Simulation summary

## Ge(110):H, neutral S atom on Ge's site, in-plane supercell area 1.36 nm²
rev-vdW-DF2//r2SCAN+rVV10 results
remark: r2SCAN+rVV10 missed its lab check
segregation energy from the sixth atomic layer to the fourth atomic layer (negative if favourable): 0.00 eV
segregation energy from the sixth atomic layer to the top atomic layer, with that site's H gone to the gas as ½ H2 (negative if favourable): -1.00 eV

## GaN(000-1) surface with hydrogen adatoms, neutral Y atom on Ga's site, H coverage of 3/4 monolayer, surface supercell of 1.05 nm²
HSE06-D3(BJ)//r2SCAN+rVV10 results
remark: r2SCAN+rVV10 missed its lab check; includes a rearrangement of the surface
segregation energy from the sixth atomic layer to the fourth atomic layer (negative if favourable): -0.24 eV